DFT results

TiWRu3Al3 in Pmm2 | SCAN (remark: doubtful: it includes the strain energy of another functional's geometry) | formation energy per atom: -0.37 eV per atom
Hf5ZrRh4 in P4/mmm | optB88-vdW (remark: doubtful: it includes the strain energy of another functional's geometry) | formation energy per atom: -0.72 eV per atom
Tl2MoBr5I in I4mm | AM05 (remark: doubtful: it includes the strain energy of another functional's geometry) | formation energy per atom: -0.64 eV per atom
Ti3Cr3CN5 in P3m1 | GGA-PBEsol | formation energy per atom: -1.10 eV per atom
VNi in P4/nmm | MS2 (remark: doubtful: it includes the strain energy of another functional's geometry) | formation energy per atom: -0.16 eV per atom
Ba4BiTe2Br in I4/mmm | PET-OMAD-S+D3(BJ) (machine-learned potential) | formation energy per atom: -1.64 eV per atom
Pt2TaS6 in C2/m | r2SCAN+rVV10 (remark: doubtful: it includes the strain energy of another functional's geometry) | formation energy per atom: -0.65 eV per atom
Ba4Sb2S in I4/mmm | rev-vdW-DF2 (remark: doubtful: it includes the strain energy of another functional's geometry) | formation energy per atom: -1.30 eV per atom
Hg2Zn6S7Se in P3m1 | MACE-MPA-0 (machine-learned potential) | formation energy per atom: -0.61 eV per atom
BeZnSi2As4 in C2 | GGA-PBEsol | formation energy per atom: -0.18 eV per atom
WMo3S4Te4 in P-6m2 | rev-vdW-DF2 | formation energy per atom: -0.55 eV per atom
Mg3PdGa3Sn2 in P-62m | r²SCAN | formation energy per atom: -0.24 eV per atom
AgGa6Sn in Amm2 | r²SCAN (remark: doubtful: it includes the strain energy of another functional's geometry) | formation energy per atom: 0.16 eV per atom
Na2BrI in Imma | LDA | formation energy per atom: -1.66 eV per atom
H5AsCl2 in Imm2 | vdW-DF2 | formation energy per atom: -0.16 eV per atom
ZrTa3Si3Ge in Pm | GGA-PBEsol | formation energy per atom: -0.51 eV per atom
C4H5BrAtN3 in P-1 | PET-MAD-S 1.6+D3(BJ) (machine-learned potential) | formation energy per atom: -0.15 eV per atom
PdNi3 in C2/m, FM | LDA (remark: doubtful: it includes the strain energy of another functional's geometry) | formation energy per atom: 0.07 eV per atom
CdSnBe2Te4 in C2 | GGA-PBEsol | formation energy per atom: -0.20 eV per atom
La6Bi3PSe2 in C2/m | LDA (remark: doubtful: it includes the strain energy of another functional's geometry) | formation energy per atom: -1.47 eV per atom
AlZrSc5Sn in Amm2 | r²SCAN | formation energy per atom: -0.37 eV per atom
Sr2CoPd3Ga4 in P-4m2 | PET-OMat-S (machine-learned potential) (remark: doubtful: it relaxed to a cell whose proportions differ from the given one's by over 8%) | formation energy per atom: -0.58 eV per atom
Mo2Si3 in P-4c2 | GGA-PBEsol | formation energy per atom: -0.18 eV per atom
ZnPbSi4N2 in P-6m2 | PET-OMat-S (machine-learned potential) (remark: doubtful: it includes the strain energy of another functional's geometry) | formation energy per atom: 0.18 eV per atom